compound, space group, method, remark, result
Sr₃InP₃, Pnma, r2SCAN+rVV10, -, mean Bader basin volume (Sr) 20.0 Å³; mean Bader basin volume (In) 21.2 Å³; mean Bader basin volume (P) 36.8 Å³
Ag2ZnMnO4, P2/m, r2SCAN+U, -, electron density of states mass 3.8 m_e; effective density of conduction states at 300 K 1.8e+20 per cm³; distance to the next conduction band of its spin 0.79 eV; hole mass 1.2 m_e; hole density of states mass 2.6 m_e; effective density of valence states at 300 K 1e+20 per cm³
CsCa₂Cl₅, Immm, r2SCAN+rVV10, -, electron density of states mass 0.79 m_e; effective density of conduction states at 300 K 1.8e+19 per cm³; distance to the next conduction band 0.60 eV; hole mass 8.8 m_e; hole density of states mass 10 m_e; effective density of valence states at 300 K 8.2e+20 per cm³
C₁₄H₄₀N₁₂O₁₂Pt₂, P-1, r2SCAN+rVV10, -, mean Bader charge (Pt) 0.69 e; mean Bader charge (C) 0.22 e; mean Bader charge (O) -0.59 e; mean Bader charge (N) -0.42 e; mean Bader charge (H) 0.19 e
Co₅Pt, Cmmm, r2SCAN, -, absorption of a small sphere in water (400 to 700 nm) 13 μm²/μm³; absorption of a small sphere in water (700 to 1350 nm) 3.4 μm²/μm³
Cr5SiB2, I4/mcm, r2SCAN + SOC, -, magnetic anisotropy constant -0.74 MJ/m³; magnetic anisotropy energy -0.077 meV per magnetic atom
CsK₂CrF₆, P2₁/c, r2SCAN+U, -, magnetisation 0.19 T
Cu₆Ag, Immm, r2SCAN, -, volume 12.3 Å³ per atom
C₁₆H₁₄ClNO₃S, P1, r2SCAN + SOC, -, valence spin splitting 0.00 meV; conduction spin splitting 0.00 meV
La₄Ni₃Bi₈, P-4m2, r2SCAN+rVV10, -, formation energy -0.69 eV per atom
C6H9GdO9, P21, HSE06, -, theoretical band gap 6.42 eV
Ca₄SiN, Cmcm, r2SCAN+rVV10, -, mean Bader basin volume (Ca) 16.9 Å³; mean Bader basin volume (Si) 53.4 Å³; mean Bader basin volume (N) 20.0 Å³
Ni₃AsS, Pmc2₁, r2SCAN, -, permittivity at 633 nm (ε1) -4.2; permittivity at 633 nm (ε2) 20
Zr8Al, I4/mmm, r2SCAN, -, absorption of a small sphere in water (400 to 700 nm) 15 μm²/μm³; absorption of a small sphere in water (700 to 1350 nm) 4.1 μm²/μm³
MgIn₂VF₆, Fm-3m, r2SCAN+U, -, other spins edge below the valence band top 1.36 eV; other spins edge above the conduction band bottom 0.11 eV
K4PbNp3O12, Im-3m, r2SCAN+U, -, volume 16.2 Å³ per atom
FeNi3P2, Ibam, r2SCAN, -, mean interband ε2 from 800 to 2500 nm 37
Mg₁₂InGa₆, R-3, r2SCAN, -, mean Bader charge (Mg) 1.34 e; mean Bader charge (In) -3.55 e; mean Bader charge (Ga) -2.08 e
Ni4B3, C2/c, r2SCAN, -, nearest neighbours (B–B) 1.87 Å; nearest neighbours (Ni–B) 2.04 Å
Tl₃DyTm₂Se₆, C2/m, HSE06, 4f levels left out, theoretical band gap 1.62 eV
Sc₄TaRu₅, P4/mmm, r2SCAN, -, mean Bader basin volume (Sc) 10.0 Å³; mean Bader basin volume (Ta) 13.2 Å³; mean Bader basin volume (Ru) 21.7 Å³
ScIr₃B₃, P6₃/m, r2SCAN, -, quadrupole coupling size (B) 0.659 MHz; highest NQR line (B) 0.336 MHz
Cs3NaOs2O9, P63/mmc, r2SCAN, -, nearest neighbours (Os–O) 1.79 Å; nearest neighbours (Na–O) 2.50 Å; nearest neighbours (Cs–O) 3.12 Å
AcFePH, P4/nmm, r2SCAN, -, absorption of a small sphere in water (400 to 700 nm) 13 μm²/μm³; absorption of a small sphere in water (700 to 1350 nm) 4.2 μm²/μm³
Ba₃Cu₄Si₂, C2/m, r2SCAN, -, resistivity times mean free path along worst axis 71.0 ×10⁻¹⁶ Ω m²
FeWTe₂, P3m1, HSE06, -, sizes of the largest moments within atomic spheres (Fe) 1.93 μB
SrNiP2, Cmcm, r2SCAN, -, states at the Fermi level 0.33 per eV per atom
FeZn₂Al, I4/mmm, r2SCAN, -, mean Bader basin volume (Fe) 15.4 Å³; mean Bader basin volume (Zn) 14.1 Å³; mean Bader basin volume (Al) 8.8 Å³
Ni₆IrPt, P4/mmm, r2SCAN, -, states at Fermi level with spin-orbit coupling 1.31 per eV per atom; cohesive energy with spin-orbit coupling 4.90 eV/atom
Bi3TeS2, P-3m1, HSE06, -, theoretical band gap with spin-orbit coupling 0.11 eV
AgTaF₆, R-3, r2SCAN, -, shear modulus 5.3 GPa; Young's modulus 13.6 GPa; Poisson ratio 0.29; density 5.16 g/cm³; hydrostatic bulk modulus 10.5 GPa; universal anisotropy index 9.4
CoIn₆Bi₂, P-62m, r2SCAN+rVV10, -, formation energy 0.07 eV per atom